AgCuInGaSe₄ [I4̄] was studied in r²SCAN+rVV10, where its ΔH_f equals -0.53 eV atom⁻¹. Within DD-RSH-CAM, a F_Se center in wurtzite cadmium selenide [P6₃mc] is found to have a (+/0) CTL above the VBM of 2.09 eV and a (+/0) CTL below the CBM of 0.02 eV. A Cr_Sb center in Na₃SbO₃ [I4̄3m] was studied in hybrid DFT (HSE06), where its (+/0) CTL above the VBM equals 0.98 eV, its (+/0) CTL below the CBM equals 3.11 eV, its (0/-) CTL above the VBM equals 3.36 eV and its (0/-) CTL below the CBM equals 0.73 eV. Within DFT (r2SCAN), a W_Zr center in monoclinic zirconia [P2₁/c] is found to have a (2+/+) CTL above the VBM of 2.38 eV, a (+/0) CTL above the VBM of 2.88 eV and a (0/-) CTL above the VBM of 4.15 eV. A (112̄0) slab of Bi₃(TeO₆)(BO₃) [P6₃] (top layer Bi, then Bi and 2 O) was studied in DFT (r2SCAN), where its mean of the two principal surface stresses (tension positive) equals 1.5 N/m. Within DFT (r2SCAN), the (001) surface of Ba6Bi2Te3O18 [Immm] (ending in 2 O over BiTeO2, from the bulk band edges) is found to have an ionisation energy of 6.13 eV. Within DFT (r2SCAN), the (010) surface of Cu2CdSiSe4 [Pmn21] (ending in 2 Se over 2 Cu, from the bulk band edges) is found to have an ionisation energy of 4.98 eV. The (10-11) surface of ZnPdF6 [R-3] (ending in half a plane of Zn over F, from the bulk band edges) was studied in DFT (r2SCAN), where its ionisation energy equals 9.88 eV. Within r²SCAN+rVV10, a configurationally random alloy of W₀.₃₈₁Pt₀.₆₁₉Se₂ [P3̄m1] is found to have a ΔH_mix of -2.4 meV atom⁻¹, an interaction parameter of mixing Ω_mix of -0.030 eV per shared site, a theoretical density of 8.67 g/cc and an excess volume over the linear Vegard interpolation between end members of 5.2 %. A V_Ca center in calcium tartrate (C₄H₄CaO₆) [C2/c] was studied in DD-RSH-CAM (remark: further charges may be stable), where its (0/2-) CTL above the VBM equals 4.66 eV and its (0/2-) CTL below the CBM equals 4.45 eV. The (11-20) surface of Ni2ScSbO6 [R3] (ending in O over O, O and Ni2ScSb, from the bulk band edges) was studied in hybrid DFT (HSE06), where its EA equals 3.45 eV. Within r²SCAN+U, Zn₂Ni₃O₈(100) surface [C2/m] (top layer Zn, then 4 O, from the bulk band edges) is found to have an ionisation energy of 6.88 eV.